Computed values

ordered Hf₀.₅Ti₀.₅N (P4/mmm, tetragonal), (110)-oriented surface, 4.3 Å thick film / GGA-PBE / electronic DOS in a window of about ±0.2 eV centered on the Fermi energy: 0.504 states/eV per atom
L11 CuPt (R3̄m, rhombohedral), (101̄0)-oriented surface, 6.3 Å thick film / GGA-PBE / electronic DOS in a window of about ±0.2 eV centered on the Fermi energy: 0.846 states/eV per atom
R8 germanium / r²SCAN / electronic DOS in a window of about ±0.2 eV centered on the Fermi energy: 0.097 states/eV per atom
ordered W₀.₅Mo₀.₅Si₂ (Cmmm, orthorhombic), (010)-oriented surface, 15.6 Å thick film / GGA-PBEsol / electronic DOS in a window of about ±0.2 eV centered on the Fermi energy: 0.317 states/eV per atom
ordered Ta₀.₅Nb₀.₅C (P4/mmm, tetragonal), (110)-oriented surface, 4.4 Å thick film / RPBE / electronic DOS in a window of about ±0.2 eV centered on the Fermi energy: 0.318 states/eV per atom
Pt2Mo-type Ni₂V (Immm, orthorhombic), (001)-oriented surface, 7.5 Å thick film / GGA-PBE / electronic DOS in a window of about ±0.2 eV centered on the Fermi energy: 1.414 states/eV per atom
Cu3SbSe4 (I-42m), (100) surface, 11.3 Å film / GGA-PBEsol (remark: doubtful: the cell's symmetry or starting geometry may have kept it from a lower structure) / electronic DOS in a window of about ±0.2 eV centered on the Fermi energy: 0.489 states/eV per atom
Cu₂SrSb₂ (P4/nmm, tetragonal), (100)-oriented surface, 6.8 Å thick film / r²SCAN / electronic DOS in a window of about ±0.2 eV centered on the Fermi energy: 0.439 states/eV per atom
NbAl₃ (niobium trialuminide), slab model of the (100) surface, ~8 Å thick, outermost Al replaced by W / LDA / electronic DOS in a window of about ±0.2 eV centered on the Fermi energy: 0.755 states/eV per atom
Sn₂CuCoNb₂ (P3m1, trigonal) / GGA-PBE / electronic DOS in a window of about ±0.2 eV centered on the Fermi energy: 0.814 states/eV per atom
InNi₂La₂ (P4/mbm, tetragonal), (101)-oriented surface, 6.9 Å thick film / GGA-PBE / electronic DOS in a window of about ±0.2 eV centered on the Fermi energy: 0.702 states/eV per atom
WC (tungsten monocarbide), slab model of the (112̄0) surface, ~9 Å thick, outermost C replaced by As / GGA-PBE / electronic DOS in a window of about ±0.2 eV centered on the Fermi energy: 0.448 states/eV per atom